CrPd8 (I4/mmm) | HSE03 (remark: not the ground state) | computed energy gap 0.00 eV
rhombohedral TlScK2I6 (R3, rhombohedral), Se-for-I substitution (site 2 of 2), 1 in 24 | HSE06 | computed largest spacing between adjacent energy levels near the Fermi level 1.631 eV | computed ε(lowest unoccupied) − ε(highest occupied) 1.546 eV | total magnetic moment per cell 1 μB | largest atomic spin magnetic moment 0.500 μB
orthorhombic AuCsS (Cmcm, orthorhombic) | PBEsol | computed largest spacing between adjacent energy levels near the Fermi level 1.678 eV | computed ε(lowest unoccupied) − ε(highest occupied) 1.678 eV
orthorhombic PtIrRu4W2 (Amm2, orthorhombic) | RPA@r²SCAN | formation energy from the elements -0.27 eV per atom
orthorhombic CuSr2O3 (Immm, orthorhombic), H-for-O substitution (next to 2 Cu), 6.67% H | r2SCAN | a-axis length 3.513 Å | cell length b 3.903 Å | lattice constant c 12.64 Å | avg. dopant–NN distance (2 neighbors) 1.858 Å | change in average atomic volume -0.140 %
Co4FeGe, slab cut parallel to the (100) plane, about 15 Å thick (on the ordered crystal's own axes), with Ni for the outermost Co | HSE06 | net magnetization 1.50 μB/atom
tetragonal Ru2Ta (I41/amd, tetragonal) | PET-OMat-S (machine-learned potential) | Hill-averaged shear modulus G_H 84.55 GPa | polycrystalline Young's modulus (Hill) 228.0 GPa | elastic stiffness constant C11 321.0 GPa | elastic stiffness constant C12 232.9 GPa | elastic stiffness constant C13 198.9 GPa | elastic stiffness constant C33 355.6 GPa
tetragonal In5Ti2 (P4/mbm, tetragonal), Ta-for-Ti substitution, 1 in 8 | r2SCAN | a-axis length 10.03 Å | lattice constant c 2.987 Å | avg. dopant–NN distance (12 neighbors) 3.015 Å | change in average atomic volume -0.080 %
rhombohedral AlZn3Sc4 (R-3m, rhombohedral) | r2SCAN | atomic volume 18.7 Å³ per atom
monoclinic BaAs3 (C2/m, monoclinic) | mBEEF | atomic volume 29.0 Å³ per atom
tetragonal ReZr14Te12 (I4/m, tetragonal) | TM | near-Fermi-level density of states (DOS, window half-width ≈ 0.4 eV) 0.625 states/eV per atom
Y2Pd9Te (P4/mmm), Sc substituting for Y, 1 in 4 | PBEsol | near-Fermi-level density of states (DOS, window half-width ≈ 0.4 eV) 0.542 states/eV per atom